Simulation summary

Compound & Space group & System & Method & Remark & Result \\
\hline
isolated neutral P–Re diatomic system & - & lowest electronic state located, positive if the negative end points away from Re & scalar-relativistic r²SCAN & - & dipole moment at R = 1.2 Å -1.44 D; dipole moment at R = 1.3 Å -0.80 D; dipole moment at R = 1.4 Å -0.38 D; dipole moment at R = 1.5 Å 0.16 D; dipole moment at R = 1.6 Å 0.54 D; dipole moment at R = 1.8 Å 1.06 D \\
clean Ru(0001) slab relative to AlN(0001) with NH3 on one quarter of the topmost Al atoms and NH2 on all the others & - & initial uptake of bis(ethylcyclopentadienyl)ruthenium after the inhibitor aniline (100 Pa; a full layer wherever it stays), 10 Pa precursor partial pressure & transition-state theory on r²SCAN+rVV10 (no better than guessing on published processes) & this method missed its lab check on sticking probabilities; first steps on ideal surfaces, not a film's selectivity; this approach missed its lab check on selectivity; uptake on AlN may be too low; uptake on Ru(0001) may be too high & log10[uptake rate on Ru(0001) / uptake rate on AlN] at 150 °C 36.6; log10[uptake rate on Ru(0001) / uptake rate on AlN] at 250 °C 30.5; log10[uptake rate on Ru(0001) / uptake rate on AlN] at 350 °C 26.3 \\
cubic NiAl (nickel monoaluminide) & Pm-3m & nickel on the aluminum site (NiAl) & RPBE + dilute-defect thermodynamics & not checked against measurements & low-temperature effective formation energy at exact stoichiometry 0.60 eV \\
Hf_Co in CoSi2(111) (Si-terminated, site depth 3.8 Å) & - & off-site relaxation of Hf & rev-vdW-DF2 & a host atom moved far off its site & Hf height above the topmost atoms of the clean surface -2.94 angstrom; off-centre displacement of the hafnium atom 0.84 angstrom; nearest Hf–Si separation 2.54 angstrom; Bader charge on Hf 1.24 e; maximum host-atom displacement 1.20 angstrom \\
amorphous Si3N4 with 4.3×10¹⁴ cm⁻² NH2 and 4.3×10¹⁴ cm⁻² NH & - & reaction MoOF4 → MoOF3* + F* at a full inhibitor layer of acetic acid (bound by AcOH + NH2* → C2H3O2* + NH3; 4.3 per nm²), less one molecule per cell,, simulation cell cross-section 1.16 nm² & optB88-vdW//r²SCAN+rVV10 & not checked against measurements; from a constrained structure, not a true saddle; its edge-sharing tetrahedra may be unusually reactive; one patch of a glass that a learned potential made; the slab has a lower form; the true top may be higher & ETS relative to the separated reactants -0.27 eV; ΔE‡ (from the adsorbed state) 0.97 eV; transition-state energy difference between the inhibited and uninhibited surfaces (inhibited − uninhibited, each at its best site) 0.16 eV \\
gaseous TiF2(OH)2 & - & name: difluorodihydroxotitanium & B2GP-PLYP-D3(BJ)//ωB97X-D3(BJ) & not checked against measurements & VIE 12.52 eV; adiabatic ionization energy 11.42 eV; vertical electron affinity (VEA) -0.15 eV; EA_adiab 0.89 eV; vertical electron detachment energy of the anion 1.78 eV \\
the gas-phase reaction RuCp2 + Si(OH)4 → Ru(OSi(OH)3)Cp + CpH & - & second reactant: a molecular model of a silanol, in a model with no Si-H; surface modeled: silica & transition-state theory with Eckart tunneling on ωB97M-V//ωB97X-D3(BJ) & not checked against measurements & decadic logarithm of the fraction of reactive collisions in the infinite-pressure limit at 100 °C -31.8; decadic logarithm of the fraction of reactive collisions in the infinite-pressure limit at 200 °C -26.1; decadic logarithm of the fraction of reactive collisions in the infinite-pressure limit at 300 °C -22.5; decadic logarithm of the fraction of reactive collisions in the infinite-pressure limit at 400 °C -19.9 \\
gas-phase reaction InCl2(NHMe) → InCl2 + NHMe & - & - & r²SCAN-D4//PBE0-D3(BJ) & not checked against measurements & ΔH_diss(298 K) of the bond 228.8 kJ mol⁻¹ \\
water attack on cluster-modeled SiGe (Ge(SiH3)F2-SiH3) with Ge-Si bond rupture in aqueous solution & - & direct reaction in pure water with 3 more waters included explicitly, no intermediate adduct & LC-ωPBE-D3(BJ)/SMD//B3LYP-D4 & this method missed its lab check; ωB97M-V's barriers for Ge and SiGe are far above those from measured etch rates & Gibbs energy of activation at 25 °C taken as the largest increase from the reactants or any preceding minimum 170.6 kJ mol⁻¹; lg(k/s⁻¹) per bond from Eyring theory in pure H2O at 25 °C -17.1 \\
tetragonal (P42/nmc) Hf0.5Zr0.5O2 with Ca on 3.12% of the cation sites and compensating vacancies on 1.56% of the O sites & - & clamped to the polar phase's (111) plane at -2% biaxial strain, in its own lowest orientation, one quasi-random Zr16Hf15CaO63 cell & DFT-PBEsol & not checked against measurements; the tetragonal cell is distorted, and is tetragonal only on average & pseudocubic lattice parameter, shortest axis 5.079 angstrom; intermediate pseudocubic lattice parameter 5.093 angstrom; long-axis lattice parameter of the pseudocubic cell 5.121 angstrom \\
atomic Cl adsorbed on Mo(111) & - & - & RPBE//rev-vdW-DF2 & the same calculation in rev-vdW-DF2 missed its lab check & adsorption energy, with more negative values meaning stronger binding -3.90 eV; ΔEf [HCl(g)/H2(g) reference] -1.70 eV \\
diamond cubic silicon & - & nitrogen-gold pair (NSi–AuSi), charge -1, spin 1/2, about Cs symmetry, nucleus: Si with 4 Si at 2.31 to 2.36 Å, 3.83 Å from the atom with the most spin, mean of 2 alike & DFT-HSE06 & the isotropic part lacks core polarization & Si-29 contact hyperfine constant -19.2 MHz; axial spin-dipolar term b of the ²⁹Si A-tensor (A∥ = a_iso + 2b) -2.50 MHz \\
bare Ru(0001) & - & TiCl4 adsorbed on a full inhibitor layer of acetic acid (bound by AcOH → C2H3O2* + ½ H2; 7.6 per nm²), 1.57 nm² cell, gas at 10 Pa & transition-state theory on r²SCAN+rVV10 & not checked against measurements; the adsorbed precursor is ionized, so this holds only at about one per cell; with estimated vibrations & base-10 logarithm of the equilibrium fractional coverage of the intact adsorbate at 250 °C, without reactions -6.2 \\
amorphous Al2O3 with 7.2 OH groups/nm² & - & O atom (bonded to C, and to Al of the surface; accepting an H bond from O) of intact adsorbed acetylacetone (enol), adsorption density 0.90 nm⁻² & HSE06 ΔSCF on r²SCAN+rVV10 geometries & not checked against measurements; one small patch, and a learned potential made the glass; the surface is metastable, as it has a lower form & O 1s core-electron binding energy (CEBE) shift referenced to O attached to C in an isolated Hacac molecule 0.77 eV \\
4H-SiC & P63mc & In on C's site, 4H polytype, hexagonal (h) C site, charge +2, 3 unpaired electrons, no free-carrier scattering, averaged over directions & PBEsol (partly with r²SCAN force constants) + T-matrix and Boltzmann transport & the same calculation in r2SCAN missed its lab check on dopants that give free carriers; the defect's scattering is probably a little low; leaves out scattering by the defect's spin or reorientation; from a small supercell, whose images affect the defect strongly & phonon thermal conductivity at 300 K and a defect density of 1 × 10¹⁷ cm⁻³ 423 W/m·K; κL at 300 K with 1 × 10¹⁸ defects/cm³ 406 W/m·K; 300 K lattice thermal conductivity at a defect density of 1E19 cm-3 318 W/m·K; κ_latt(300 K) at a defect concentration of 1×10²⁰ cm⁻³ 137 W/m·K \\
gas-phase reaction LaCl2(OMe) → LaCl2 + OMe & - & - & a collision-limit estimate on CCSD(T)//PBE0-D3(BJ) & not checked against measurements & log10 of the upper-bound first-order rate constant (s⁻¹) in the high-pressure limit at 200 °C -36.3; log10 of the upper-bound first-order rate constant (s⁻¹) in the high-pressure limit at 300 °C -26.8; log10 of the upper-bound first-order rate constant (s⁻¹) in the high-pressure limit at 400 °C -20.2 \\
the gas-phase reaction TiEt(OMe)3 → TiEt(OMe)2 + OMe & - & - & ωB97M-V//PBE0-D3(BJ) & not checked against measurements; unsure, as CCSD(T) disagrees & ΔH_diss(298 K) of the bond 410.2 kJ mol⁻¹; reaction Gibbs free energy at 298 K and 1 bar 357 kJ mol⁻¹; reaction Gibbs free energy at 500 K and 1 bar 319 kJ mol⁻¹; reaction Gibbs free energy at 700 K and 1 bar 280 kJ mol⁻¹ \\
PF3 on Ni-terminated delta-Ni2Si(100), cell setting b < a < c & - & cell cross-section 1.05 nm^2 & harmonic free energies on optB88-vdW//rev-vdW-DF2 & not checked against measurements; rough, and ignores reactions & equilibrium θ under PF3 (10 Pa, 200 °C) 3.8 per nm²; equilibrium θ under PF3 (10 Pa, 300 °C) 3.8 per nm²; equilibrium θ under PF3 (10 Pa, 400 °C) 0.0 per nm² \\
wurtzite Al0.75Sc0.25N with Ga on 8.33% of the cation sites & - & (0001) film at 0% biaxial strain, one quasi-random Al32Sc12Ga4N48 cell & r²SCAN+rVV10 & - & effective coordination number of nitrogen 3.8; d_mean(N), bond length 1.934 angstrom \\
gas-phase reaction WCl5(OH2) → WCl5 + H2O & - & - & a collision-limit estimate on ωB97M-V//PBE0-D3(BJ) & not checked against measurements; spin-orbit coupling is treated only roughly & log10 of the upper-bound first-order rate constant (s⁻¹) in the high-pressure limit at 200 °C 9.5; log10 of the upper-bound first-order rate constant (s⁻¹) in the high-pressure limit at 300 °C 10.7; log10 of the upper-bound first-order rate constant (s⁻¹) in the high-pressure limit at 400 °C 11.5 \\
aqueous conversion of [WO(HO2)(O2)2(H2O)]⁻ (distorted pentagonal bipyramidal, singlet, ligand bound by 5 O, protonated at O) to [WO(HO2)(O2)2]⁻ (pentagonal pyramidal, singlet, ligand bound by 5 O, protonated at O) & - & balanced by liquid water; ligand, in any protonation state: peroxide & r²SCAN-D4/SMD//B3LYP-D4 with no outer waters & not checked against measurements; a structure keeps a stray imaginary mode & ΔG° at 25 °C -0.3 kJ mol⁻¹ \\
Sb on the Si site at the (113) twin boundary in C54 TiSi2 & - & 1 solute atom per 0.72 nm², axes chosen with a < b < c & DFT-r2SCAN & not checked against measurements & segregation energy at the most stable site, relative to a substitutional site in bulk TiSi2 (negative = favorable segregation) -0.84 eV \\
3C-SiC (F-43m) containing 1.5×10²¹ cm⁻³ of substitutional B_Si (3.12% of the Si sublattice) & - & periodically repeated neutral dopants, lattice constants fixed at the undoped r2SCAN values, no SOC & LAK on r²SCAN geometries & the same calculation in HSE06 missed its lab check & calculated ΔEg (undoped host, same hole density, jellium background) 0.041 eV; hole effective mass from the plasma frequency (undoped host in jellium, same p) 0.713 m_e; unscreened ħω_p (undoped host, same hole concentration in jellium) 1.71 eV \\
amorphous In-Ga-O with In:Ga = 3:1 & - & O atom (bonded to 2 In and 2 Ga at 1.99 to 2.22 Å), undefected host, quenched structure no. 1 & r²SCAN with semicore states & such values missed their lab check; a learned potential made the glass & ¹⁷O NMR quadrupolar coupling parameter C_Q 2.23 MHz \\
rutile-type TiO2–SiO2 superlattice with (110) interfaces & - & 2 and 2 cation planes in turn, stress-free, space group Pmma & DD-PBE0 on r²SCAN+rVV10 geometries & not checked against measurements & calculated energy gap 2.95 eV \\
isolated neutral Li–Hf diatomic system & - & lowest electronic state identified & scalar-relativistic r²SCAN & - & splitting between the two lowest-energy electron configurations found (R = 2 Å) 0.11 eV; splitting between the two lowest-energy electron configurations found (R = 2.2 Å) 0.13 eV; splitting between the two lowest-energy electron configurations found (R = 2.4 Å) 0.12 eV \\
V_O defect in amorphous In-Zn oxide, In/Zn = 1/3 & - & S6 (153-atom structural model) & DFT-HSE06 & a learned potential made the glass; not checked against measurements; corrected for the glass's own relaxation & percolation threshold energy for long-range hopping above the most stable site, charge state +2 1.51 eV \\
AlF2I* → AlF2* + I* on the Al-terminated Al3Ti(110) surface & - & - & harmonic transition-state theory on RPBE//rev-vdW-DF2 & - & log10(k1/s⁻¹), forward step, T = 200 °C 10.5; log10(k1/s⁻¹), forward step, T = 300 °C 11.0; log10(k1/s⁻¹), forward step, T = 400 °C 11.2; base-10 logarithm of the per-site reverse rate constant in s⁻¹ at 300 °C and unit coverages 11.4; reactive sticking coefficient at 300 °C (log10) 0.0 \\
a shorted capacitor of wurtzite Ga0.67Sc0.33N (0001) between Mo-ended MoN(0001) electrodes & - & 8 cation planes thick, ordered alloy with zigzag chains of the rarer cation, NiAs-type MoN strained to fit the film, single domain, at the interface that the polarization points toward & r²SCAN+rVV10 & not checked against measurements; an interface reacted; the film reconstructed here & areal number density of film N to electrode Mo contacts 31.7 per nm²; d_min(N_film–Mo_electrode) 2.04 angstrom; mean contact distance d(N_film–Mo_electrode) 2.06 angstrom; areal number density of film Ga to electrode Mo contacts 14.1 per nm²; d_min(Ga_film–Mo_electrode) 2.61 angstrom; mean contact distance d(Ga_film–Mo_electrode) 2.88 angstrom \\
orthorhombic Ta5B6 & Cmmm & relaxed using the r2SCAN functional, a the shortest axis and b the longest & r²SCAN with spin–orbit coupling + Boltzmann transport with a constant relaxation time & the same calculation in r2SCAN missed its lab check on Hall coefficients for a constant mean free path & low-field ordinary Hall constant at 295 K for a field applied along the a direction (positive if hole-like) -6.87 ×10⁻¹⁰ m³/C; ordinary low-field Hall coefficient RH for B ∥ b at 295 K (negative for electrons) -2.51 ×10⁻¹⁰ m³/C; low-field ordinary Hall coeff. (295 K, B ∥ c, n-type negative) -1.47 ×10⁻¹⁰ m³/C; ordinary ⟨RH⟩ (295 K, B → 0, orientation average) -3.62 ×10⁻¹⁰ m³/C \\
the aqueous cleavage of the Ga-O bond of Ga(OH)F(H2O)-OGa(OH)2(H2O) (a cluster model of Ga2O3) by HF2⁻ & - & 3 further explicit waters, etchant at 1 mol/L, a path on which the metal first binds the new group & PBE0-D3(BJ)/SMD//B3LYP-D4 & this method missed its lab check; includes the metal's uptake of water; the metal may hold too few waters; forms with a further bridge, which can be much lower, were left out & product-complex free energy at 25 °C, referenced to the free reactants -25.3 kJ mol⁻¹ \\
monoclinic ordered In0.125Al0.875N & Cm & substitutional tungsten on the aluminum site (WAl), ordered alloy, Wyckoff position 4b, coordinated by 4 N at an average distance of 1.90 Å & DD-RSH-CAM & spin-orbit coupling matters here, and is left out; less sure for a partly filled d or f shell & (−1/0) level relative to the valence band maximum 4.90 eV; (−1/0) level's depth below the conduction band minimum 0.32 eV \\